Calculated properties

* SrIrIn$_2$Ga$_2$ [Pmma], neutral iridium-site vacancy, 24-atom cell: SOGGA electronic density of states near the Fermi level (within about 0.4 eV) 0.321 states/eV per atom
* D019 MoCo$_3$, aluminum-for-molybdenum substitution, 25% Al: r2SCAN+rVV10 electronic density of states near the Fermi level (within about 0.4 eV) 0.862 states/eV per atom, spin polarisation near the Fermi level -35.94 %, cell spin magnetic moment 6.962 μ_B, highest spin magnetic moment among all atomic sites 0.881 μ_B
* La$_2$NiS [Cmcm]: DFT-HSE06 electronic density of states near the Fermi level (within about 0.4 eV) 0.596 states/eV per atom
* Ti3Zn2Ga [C2/m], Cd substituting for Ga, 1 in 6: DFT-r2SCAN electronic density of states near the Fermi level (within about 0.4 eV) 0.865 states/eV per atom
* TiCoAl [I4mm]: DFT-PBEsol electronic density of states near the Fermi level (within about 0.4 eV) 0.938 states/eV per atom
* Hf$_2$O [Pnnm], selenium-for-oxygen substitution, 1 in 8: DFT-r2SCAN electronic density of states near the Fermi level (within about 0.4 eV) 0.325 states/eV per atom
* PtTe [R-3m], selenium-for-platinum substitution, 1 in 14: r2SCAN+rVV10 electronic density of states near the Fermi level (within about 0.4 eV) 0.443 states/eV per atom
* A15-type V$_3$Ge, calcium-for-vanadium substitution, 1 in 24: r2SCAN+SOC electronic density of states near the Fermi level (within about 0.4 eV) 1.044 states/eV per atom
* NiAuAgIn2 [P3m1]: DFT-PBEsol electronic density of states near the Fermi level (within about 0.4 eV) 0.495 states/eV per atom
* Pd$_2$Ag$_7$ [P-62m], lithium-for-silver substitution (13-fold site), 1 in 21: SOGGA electronic density of states near the Fermi level (within about 0.4 eV) 0.322 states/eV per atom
* La$_6$PtZn$_5$ [C2/m], neutral platinum on the zinc site (next to 8 La), 36-atom cell: AM05 electronic density of states near the Fermi level (within about 0.4 eV) 0.830 states/eV per atom
* TaNbMoCr [F-43m]: DFT-HSE06 electronic density of states near the Fermi level (within about 0.4 eV) 0.762 states/eV per atom
* Cu2HgGeSe2Te2 [C2], As substituting for Te, 1 in 8: DFT-PBEsol electronic density of states near the Fermi level (within about 0.4 eV) 0.276 states/eV per atom
* Y8Ge3PS4 [R-3m], neutral Ge interstitial, 32-atom cell: r2SCAN+SOC electronic density of states near the Fermi level (within about 0.4 eV) 0.224 states/eV per atom
* La$_3$PdGe$_3$ [Imm2], neutral lanthanum-site vacancy (next to 5 Ge and 2 Pd), 35-atom cell: r2SCAN+SOC electronic density of states near the Fermi level (within about 0.4 eV) 0.646 states/eV per atom
* HfTi$_5$C$_3$ [C2/m], neutral hafnium-site vacancy, 36-atom cell: HISS electronic density of states near the Fermi level (within about 0.4 eV) 0.433 states/eV per atom